First-principles data

Compound & Symmetry & Case & Functional & Remark & Volume [Å³/atom] \\
\hline
In$_2$Ga$_2$AsSbP$_2$ & Pm & 1 GPa & PET-OMAD-S (machine-learned potential) & - & 24.9 \\
TiPtGe & P$\bar{6}$2m & - & PET-MAD-S 1.6 (machine-learned potential) & - & 15.8 \\
L12 PtNi3 & Pm-3m & -2% biaxial strain in the (110) plane & LDA & doubtful & 11.1 \\
In3PO7 & R3m & - & r2SCAN & - & 13.9 \\